{"compound": "SbAsS2F2", "space_group": "Pmn21", "method": "r²SCAN+D3(BJ)", "conduction-band effective mass [m0]": 0.47}
{"compound": "Mo3GeSi2", "space_group": "P4/mmm", "method": "PET-MAD-S 1.6 (machine-learned potential)", "elastic stiffness constant C44 [GPa]": 119.3, "Voigt-Reuss-Hill Poisson ratio ν_VRH": 0.354, "isotropic aggregate VP [km/s]": 5.881, "transverse acoustic velocity vT in polycrystalline form [km/s]": 2.796, "Debye temperature from elastic wave velocities [K]": 386.9}
{"compound": "BaNi2Si", "space_group": "Pmmn", "method": "DFT (r2SCAN)", "ΔEf [eV/atom]": -0.47}
{"compound": "MgScSi2", "space_group": "P4/mmm", "method": "DFT (r2SCAN)", "lowest zone-center optical phonon frequency (negative if imaginary) [cm-1]": 132.0}
{"compound": "SnGeSi8", "space_group": "Cm", "method": "PET-OMat-S (machine-learned potential)", "volume per atom [Å³ per atom]": 22.0}
{"compound": "Mo2WTaAs4", "space_group": "Amm2", "method": "hybrid DFT (HSE06)", "remark": "doubtful: it includes the strain energy of another functional's geometry", "ΔEf [eV/atom]": -0.31}
{"compound": "tetragonal PtS", "lab value": "band gap = 0.64 eV (thermal gap)", "method": "r²SCAN+SOC", "theoretical minimum direct band gap [eV]": 0.600}
{"compound": "Rb2SeBr4", "space_group": "I4/mmm", "method": "BLYP", "ΔEf [eV/atom]": -1.17}
{"compound": "TiRhPtAu", "space_group": "Pmmm", "method": "hybrid DFT (HSE06)", "Debye temperature from elastic wave velocities [K]": 372.6}
{"compound": "MoTiGe2Si2", "space_group": "C2", "method": "DFT-PBEsol", "intrinsic resistivity at 300 K [μΩ cm]": 45.5}
{"compound": "YSbSe", "space_group": "I4/mmm", "method": "SevenNet-0 (machine-learned potential)", "lowest zone-center optical phonon frequency (negative if imaginary) [cm-1]": 33.92}
{"compound": "GaKGe", "space_group": "P63/mmc", "system": "on the lattice of KGaSi", "method": "HSE12s", "theoretical minimum direct band gap [eV]": 0.980}
{"compound": "ScNaSeTe", "space_group": "R3m", "method": "vdW-DF-C09", "directional harmonic mean hole mass ⟨1/mh*⟩⁻¹ [m0]": 0.310, "modulus of rigidity (Hill average) [GPa]": 27.50, "Hill-averaged Young's modulus [GPa]": 67.61, "elastic stiffness constant C11 [GPa]": 89.56, "elastic stiffness constant C12 [GPa]": 21.83}
{"compound": "Sn3HfS7Se", "space_group": "R3m", "method": "PET-OMat-S (machine-learned potential)", "volume per atom [Å³ per atom]": 24.7}
{"compound": "Cu3NaSSe", "space_group": "P3m1", "method": "hybrid DFT (HSE06)", "remark": "without LO-TO splitting", "highest optical phonon frequency at Γ [cm-1]": 404}
{"compound": "chalcopyrite ZnSiN2", "system": "+1.2% biaxial strain in the (001) plane", "method": "DFT (LDA)", "theoretical minimum direct band gap [eV]": 3.327}